| formula | symmetry | functional | result |
|---|---|---|---|
| CuAu-ordered CuInS2 | - | DFT-r2SCAN | one-dimensional r.m.s. amplitude of vibration of copper atoms at 0 K 0.055 angstrom; one-dimensional r.m.s. amplitude of vibration of indium atoms at 0 K 0.041 angstrom; one-dimensional r.m.s. amplitude of vibration of sulfur atoms at 0 K 0.051 angstrom |
| ZnSi64 (zinc silicide) | P-43m | DFT-r2SCAN | one-dimensional r.m.s. amplitude of vibration of zinc atoms at 0 K 0.048 angstrom; one-dimensional r.m.s. amplitude of vibration of silicon atoms at 0 K 0.049 angstrom |
| BaCuCrTe3 (barium copper chromium telluride) | P2_1/m | r2SCAN+rVV10 | one-dimensional r.m.s. amplitude of vibration of barium atoms at 0 K 0.041 angstrom; one-dimensional r.m.s. amplitude of vibration of copper atoms at 0 K 0.053 angstrom; one-dimensional r.m.s. amplitude of vibration of chromium atoms at 0 K 0.045 angstrom; one-dimensional r.m.s. amplitude of vibration of tellurium atoms at 0 K 0.039 angstrom |
| GeI6K2O18 | R-3 | DFT-r2SCAN | one-dimensional r.m.s. amplitude of vibration of potassium atoms at 0 K 0.064 angstrom; one-dimensional r.m.s. amplitude of vibration of germanium atoms at 0 K 0.037 angstrom; one-dimensional r.m.s. amplitude of vibration of iodine atoms at 0 K 0.036 angstrom; one-dimensional r.m.s. amplitude of vibration of oxygen atoms at 0 K 0.064 angstrom |
| C2CoN7Sr6 | P2_12_12 | DFT-r2SCAN | one-dimensional r.m.s. amplitude of vibration of strontium atoms at 0 K 0.042 angstrom; one-dimensional r.m.s. amplitude of vibration of cobalt atoms at 0 K 0.043 angstrom; one-dimensional r.m.s. amplitude of vibration of carbon atoms at 0 K 0.060 angstrom; one-dimensional r.m.s. amplitude of vibration of nitrogen atoms at 0 K 0.068 angstrom |
| BaCuO4 | P-1 | DFT-r2SCAN | one-dimensional r.m.s. amplitude of vibration of barium atoms at 0 K 0.039 angstrom; one-dimensional r.m.s. amplitude of vibration of copper atoms at 0 K 0.042 angstrom; one-dimensional r.m.s. amplitude of vibration of oxygen atoms at 0 K 0.066 angstrom |
| gamma-As2Rh2Sr | - | DFT-r2SCAN | one-dimensional r.m.s. amplitude of vibration of strontium atoms at 0 K 0.046 angstrom; one-dimensional r.m.s. amplitude of vibration of rhodium atoms at 0 K 0.038 angstrom; one-dimensional r.m.s. amplitude of vibration of arsenic atoms at 0 K 0.042 angstrom |
| Cu2O (copper oxide) | I4_1/amd | DFT-r2SCAN | one-dimensional r.m.s. amplitude of vibration of copper atoms at 0 K 0.053 angstrom; one-dimensional r.m.s. amplitude of vibration of oxygen atoms at 0 K 0.063 angstrom |